{"formula": "methylated amorphous SiO2 (a model of SiOCH), with 2.8 Si-CH3 and 1.4 OH per nm²", "case": "reaction O-H* + Ru(PhEt)(Et-chd) → O-Ru(PhEt)(Et-chd·H)* (Ru(PhEt)(Et-chd) = (1-ethyl-1,4-cyclohexadiene)(ethylbenzene)ruthenium) at a full inhibitor layer of butylphosphonic acid (bound by BuPO3H2 + OH* → PC4H10O3* + H2O; 0.7 per nm²), 1.45 nm² cell", "xc": "HSE06-D3(BJ)//r²SCAN+rVV10", "remark": "not checked against measurements; one patch of a glass that a learned potential made; the slab may have a lower form", "transition-state energy referenced to the reactants at infinite separation [eV]": 1.00, "activation barrier relative to the adsorbed state [eV]": 2.03, "E_TS(inhibited) − E_TS(uninhibited), each at its best site [eV]": 0.50, "ΔE_rxn (separated reactants → adsorbed products) [eV]": 0.13}